First-principles data

Hf2O3Se (P2_1)
functional: r²SCAN+rVV10
volume per atom: 14.5 Å3/atom